Calculated properties

r²SCAN gives LaCdAsO (P4/nmm) a volumetric mass density of 6.83 g/cm³, a decomposition energy (negative if stable) of -83 meV/atom and an atomization energy per atom of 4.70 eV/atom.